According to ωB97X-D3(BJ), the reactant complex of the gas-phase protolysis Sc(Me-amd)Cp2 + N2H4 → Sc(NH2NH)Cp2 + HMe-amd (singlet; HMe-amd: N,N'-dimethylacetamidine, Me-amd: N,N'-dimethylacetamidinate) has a r_H–N (bond formed during the reaction) of 2.53 Å and a Mayer bond order of the new H–N bond made by the reaction of 0.00. At the ωB97X-D3(BJ) level, the reactant complex of the gas-phase protolysis Co(Me-amd)2 + N2H4 → Co(Me-amd)(NH2NH) + HMe-amd (quartet; HMe-amd: N,N'-dimethylacetamidine, Me-amd: N,N'-dimethylacetamidinate) shows a r_H–N (bond formed during the reaction) of 2.23 Å and a Mayer bond order of the new H–N bond made by the reaction of 0.00. At the ωB97X-D3(BJ) level, the reactant complex of the gas-phase protolysis W((CH3)3CN)2(N(CH3)2)2 + N2H4 → W((CH3)3CN)2(N(CH3)2)(NH2NH) + HN(CH3)2 (singlet) shows a r_H–N (bond formed during the reaction) of 2.56 Å and a Mayer bond order of the new H–N bond made by the reaction of 0.00. At the ωB97X-D3(BJ) level, the reactant complex of the gas-phase reaction Ru(acac)2(CO) + cyclo[NHSiH2NHSiH2] → RuH(cyclo[NSiH2NHSiH2])(acac)2(CO) (singlet; second reactant: a molecular model of a silazane ring of two Si; surface modeled: silicon nitride; acac: acetylacetonate) shows a H–N distance (bond broken in the reaction) of 1.01 Å, a MBO(H–N) for the bond broken during the reaction of 0.90, a r_Ru–H (bond formed during the reaction) of 2.54 Å, a Mayer bond order of the new Ru–H bond made by the reaction of 0.05, a r_Ru–N (bond formed during the reaction) of 2.14 Å and a Mayer bond order of the new Ru–N bond made by the reaction of 0.45. At the ωB97X-D3(BJ) level, the product complex of the gas-phase protolysis Nb((CH3)3CN)(N(CH3)2)3 + CH3OH → Nb((CH3)3CN)(N(CH3)2)2(CH3O) + HN(CH3)2 (spin-zero state) shows a r_H–N (bond formed during the reaction) of 1.02 Å and a Mayer bond order of the new H–N bond made by the reaction of 0.94. At the ωB97X-D3(BJ) level, the transition state of the gas-phase protolysis Rh(Me-amd)(CO)2 + PH3 → Rh(PH2)(CO)2 + HMe-amd (singlet path; HMe-amd: N,N'-dimethylacetamidine, Me-amd: N,N'-dimethylacetamidinate) shows a forming H–N bond length of 1.56 Å and a Mayer bond order (MBO) of the H–N bond being formed of 0.18.